AlN, Ge<sub>Al</sub>-N<sub>i</sub> complex, charge -1, spin 1/2, about Cs symmetry, nucleus: Al with 4 N at 1.87 to 1.89 Å, 3.21 Å from the atom with the most spin, mean of 2 alike; r²SCAN on HSE06 geometries (remark: this charge is never the stable one); quadrupole coupling eQVzz/h of ²⁷Al: 1.69 MHz; net spin on the atom (in its Voronoi cell): 0.009 electrons